DFT results

Calculations on the cleavage of the Si-N bond in Si(OH)3-N(SiH3)2 (Si3N4 cluster model) by aqueous F⁻ in the presence of NH4⁺ (extra explicit H2O: 3, etchant: 1 mol/L, preassociated, mechanism: associative) with ωB97M-V/C-PCM//B3LYP-D4 (remark: this method missed its lab check) yield a Gibbs energy of the reactant complex relative to the separated reactants (25 °C) of 10.0 kJ/mol, a Gibbs energy of the first transition state relative to the separated reactants (Si-F forms, 25 °C) of 42.4 kJ/mol, a Gibbs energy of the first intermediate relative to the separated reactants (adduct, 25 °C) of 14.7 kJ/mol, a Gibbs energy of the second transition state relative to the separated reactants (H transfer, 25 °C) of 53.8 kJ/mol, a Gibbs energy of the second intermediate relative to the separated reactants (adduct, 25 °C) of 34.0 kJ/mol and a Gibbs energy of the third transition state relative to the separated reactants (Si-N breaks and H transfer, 25 °C) of 38.3 kJ/mol.
With RPBE//rev-vdW-DF2, we obtain for the reaction Ti(N(CH3)2)2Cl2(g) + 7 AlH3(N(CH3)3)(g) → Al3Ti(s) + 2 AlH2(N(CH3)2)(g) + 2 AlH2Cl(g) + 7 N(CH3)3(g) + 13/2 H2(g) (remark: this method missed its lab check, putting depositions too far uphill) an electronic reaction energy of 1.08 eV, a reaction free energy with each gas at 1 bar (200 °C) of -5.25 eV, a reaction free energy with each gas at 1 bar (300 °C) of -6.44 eV and a reaction free energy with each gas at 1 bar (400 °C) of -7.64 eV.
Calculations on a neutral N atom on P's site in H-terminated InP(001)-(2×2) (one hydrogen bonded to each dimer, in-plane cell area 1.39 nm²) with RPBE//r²SCAN+rVV10 (remark: r2SCAN+rVV10 missed its lab check) yield a segregation energy from the ninth atomic layer to the top atomic layer (a covered site) (negative if favourable) of -0.72 eV, a segregation energy from the ninth atomic layer to the top atomic layer (a threefold site next to one anion) (negative if favourable) of -0.28 eV, a segregation energy from the ninth atomic layer to the third atomic layer (negative if favourable) of -0.48 eV, a segregation energy from the ninth atomic layer to the fifth atomic layer (negative if favourable) of -0.03 eV and a segregation energy from the ninth atomic layer to the seventh atomic layer (negative if favourable) of -0.10 eV.
With r²SCAN, we obtain for an O atom (bonded to 1 In and 3 Zn; 2.64 Å from the defect) at interstitial H (charge +1; as a hydroxyl; nearest metals Zn at 2.5 Å, In at 2.5 Å, In at 2.7 Å, In at 2.7 Å and In at 2.8 Å) in amorphous In-Zn oxide (In:Zn = 1:2) (remark: such values missed their lab check; a learned potential made the glass) a quadrupole coupling C_Q of ¹⁷O of -2.75 MHz and a field-gradient asymmetry η of 0.61.
With HSE06 ΔSCF on r²SCAN+rVV10 geometries, we obtain for a C atom (in a molecule with no bond to the surface; bonded to 2 H, C and S) of intact adsorbed HexSH on α-cristobalite SiO2(101) surface with 4.9 single silanol groups per nm² (surface concentration Γ = 0.61 nm⁻²) (remark: its lab check passed, but had no case like this) a core-level C 1s binding energy (from the vacuum level of the adsorbate-free surface, calibrated to one measured line) of 290.84 eV.
Calculations on defective monoclinic HfO2 (P21/c) containing non-charge-compensated O vacancies, 1.56% of O sites (Hf32O63 supercell in its lowest-energy orientation, clamped to the 0% biaxially strained (111) plane of the polar phase) with GGA-PBEsol (remark: not checked against measurements; the monoclinic phase is strongly distorted) yield a mean static permittivity (at fixed strain) of 24.0, a static permittivity normal to the film (at fixed strain, with its long axis at about 55° to the film's normal, its twofold axis at about 55° to the film's normal and the normal within its acute angle) of 20.5, a mean optical permittivity of 5.11, a lowest principal static permittivity (at fixed strain) of 15.8, a middle principal static permittivity (at fixed strain) of 22.4 and a highest principal static permittivity (at fixed strain) of 33.8.
With ωB97M-V//ωB97X-D3(BJ), we obtain for the gas-phase dissociation W(O)Me2 → W(O)Me + CH3 (remark: not checked against measurements; a ground state's spin is unsure) a bond dissociation energy at 0 K of 3.32 eV.
With ωB97M-V//r²SCAN+rVV10, we obtain for tricarbonyl(cycloheptatriene)molybdenum adsorbed on a full inhibitor layer of acetylacetone (enol) (bound by Hacac + OH* → C5H7O2* + H2O; 3.6 per nm²), less one molecule per cell, on amorphous Al2O3 with 7.2 OH/nm² (A = 1.11 nm² per cell) (remark: not checked against measurements; one patch of a glass that a learned potential made; the slab has a lower form) a molecular adsorption energy (negative if bound) of -0.80 eV.
Calculations on reacted XeF2 (split into Xe (with no bond to the surface), F (on Si) and F (on Ge)) on H/Si0.5Ge0.5(100)-(2×1) with two H per dimer, one on each atom (surface concentration Γ = 0.82 nm⁻²) with r²SCAN on r²SCAN+rVV10 geometries (remark: one random arrangement of the alloy; other products may be lower) yield a shift of the vacuum level by the adsorbate (relative to the adsorbate-free surface) of 0.18 eV.
Calculations on an O atom (bonded to 3 Ga; 3.82 Å from the defect) at interstitial H (charge -1; as H on metal; nearest metals Ga at 1.5 Å, Ga at 1.8 Å, Ga at 3.0 Å, Ga at 3.1 Å and Ga at 3.2 Å) in non-crystalline Ga-Zn oxide of metal composition Ga:Zn = 5:1 with LAK on r²SCAN geometries (remark: such values missed their lab check; a learned potential made the glass; usually not the lowest form at this charge) yield a quadrupole coupling C_Q of ¹⁷O of 4.12 MHz.
Calculations on the third intermediate in the aqueous cleavage of the Si-N bond of SiF2-NH in the ring SiF2NH(SiH2NH)2 (a cluster model of silicon nitride) by HF (3 further explicit waters, etchant at 1 mol/L, associative path; at this point: adduct) with ωB97M-V/SMD//B3LYP-D4 yield a Si-N Wiberg bond order (bond to the leaving group) of 0.44, an intrinsic atomic orbital charge on the central Si of 1.89 e, an intrinsic atomic orbital charge on the leaving N of -0.94 e and a Si-O Wiberg bond order (new bond) of 0.41.
Calculations on a C atom (in C2H6N; bonded to 3 H and N; one of 2 alike) of the adsorbed product of the step Hf(NMe2)4 → Hf(NMe2)3* + NMe2* on bare Ir(111) (coverage 0.98 per nm²) with RPBE ΔSCF on r²SCAN+rVV10 geometries (remark: its lab check passed, but had no case like this; the product may have lower forms) yield a core-level C 1s binding energy (from the Fermi level, calibrated to one measured line) of 285.08 eV.
With HSE06 on r²SCAN+rVV10 geometries, we obtain for Ga,Nb co-doped antipolar orthorhombic Pbca HfO2 with 12.5% Ga and 12.5% Nb on the cation sites (fully relaxed Hf24Ga4Nb4O64 supercell, one special quasi-random structure) (remark: not checked against measurements) an energy relative to the polar Pca21 phase of 26.7 meV per formula unit.
With r²SCAN, we obtain for a pair of substitutional Ru and S atoms on the Cu sublattice of cubic Cu [#225] (separated by 2.30 Å, their lattice sites by 2.53 Å, 4 host atoms adjacent to both, 108-site supercell) a change in the relaxation volume on pairing of -0.2 Å³, a largest displacement of a host atom of 0.12 Å, a Bader charge of Ru of -0.15 e, a shortest Ru-Cu distance of 2.56 Å, a displacement of Ru off the lattice site of 0.06 Å and a Bader charge of S of -0.69 e.
Calculations on a Ga atom (neighbours O at 1.84, 1.86, 1.91 and 1.93 Å; nearest metal Ga at 3.23 Å; 4.41 Å from the defect) at an O vacancy (charge +1; the missing O was bonded to 3 In and 1 Ga; nearest metals Ga at 1.8 Å, In at 2.3 Å, In at 2.6 Å, In at 2.7 Å and Ga at 3.6 Å) in non-crystalline In-Ga oxide of metal composition In:Ga = 1:1 with HSE06 on r²SCAN geometries (remark: a learned potential made the glass; this form is never the stable one in HSE06) yield a net s spin on the atom (in its PAW sphere) of 0.005 electrons, a net p spin on the atom (in its PAW sphere) of 0.005 electrons and a net d spin on the atom (in its PAW sphere) of 0.001 electrons.
Calculations on hexafluoroacetylacetone (enol) adsorbed on NH2/NH-terminated amorphous Si3N4 (4.3 NH2/nm², 4.3 NH/nm²) (A = 1.16 nm² per cell) with r²SCAN+rVV10 (remark: one patch of a glass that a learned potential made; the slab has a lower form) yield a shortest distance from the molecule's O to the surface's H of 2.14 Å and a net Bader charge of the adsorbed molecule of -0.13 e.